DFT results

## Si (Fd3̄m, No. 227), cleavage fracture on a (100) plane decorated with Sb_Si substitutional defects, 1.69 Sb per nm² or 1 per 4 primitive cells of the plane, neutral cell, cut between atomic planes 1.36 Å apart
PBEsol on rescaled r2SCAN geometries results
remark: not checked against measurements; may be of another magnetic state
change in the rigid work of separation per Sb atom (from the pure crystal's): -2.54 eV
peak traction (in rigid separation, estimated at r2SCAN's peak opening): 27.6 GPa
relative change in the peak traction (from the pure crystal's, estimated at r2SCAN's peak opening): -8.2 %